Simulation summary

Compound & System & Theory & Remark & ΔEr (each adsorbed species calculated separately) [eV] \\
\hline
surface reaction Al(CH3)3* → Al(CH3)2* + CH3* over Al-terminated θ-CuAl2(001) pre-covered by 2.2 adsorbed dmap per square nanometre & 1.83 nm² cell, dmap: 1-dimethylamino-2-propoxide & RPBE//rev-vdW-DF2 & this method puts whole depositions too far uphill; the surface itself rearranges & 1.06 \\
the reaction cyclo[C(CH2)CHCCHCH]* → cyclo[C(CH2)CCCHCH]* + H* on Al-terminated D023-ZrAl3(110) & - & rev-vdW-DF2 & not checked against measurements & -0.14 \\